DFT results

We ran LDA on nickel trialuminide (NiAl3) in C2/m (ε = +2% along [100], all other strain components zero) and found that its DOS near EF (about ±0.2 eV) is 0.474 states/eV per atom and its average band velocity magnitude at EF is 6.793 10⁵ m/s.